First-principles data

Task: estimate the r2SCAN on HSE06 geometries result for Li replacing Al neighboring H in an interstitial position in wurtzite aluminium nitride (charge 0, spin 1/2, about Cs symmetry, nucleus: N with 3 Al at 1.89 to 1.93 Å and 1 Li at 2.10 Å, with the most spin) (remark: in a test radical the isotropic part was over 25% off the all-electron value).
Answer: isotropic ¹⁴N hyperfine coupling a 39.3 MHz and axial ¹⁴N hyperfine coupling b (A∥ = a + 2b) 32.7 MHz

Task: estimate the HSE result for Fe on Ga's site next to interstitial N in wurtzite GaN (space group P63mc) (charge +2, spin 2, about C1 symmetry, nucleus: N with 1 Fe at 1.93 Å and 3 Ga at 1.96 Å, 1.93 Å from the atom with the most spin) (remark: may be spin-contaminated).
Answer: isotropic ¹⁴N hyperfine coupling a 5.14 MHz, axial ¹⁴N hyperfine coupling b (A∥ = a + 2b) 1.15 MHz, quadrupole coupling eQVzz/h of ¹⁴N -0.72 MHz, field-gradient asymmetry η 0.28, net spin on the atom (in its Voronoi cell) 0.182 electrons and net s spin on the atom (in its PAW sphere) 0.008 electrons